r²SCAN+rVV10 run on otherwise clean GaAs(111)A-2×2, reaction CH3* → CH3(g) (desorption of a radical) at a surface Ga atom, a neighbouring As bears nothing, 1.66 nm² cell finished: length of the Ga-C bond before it breaks = 1.98 Å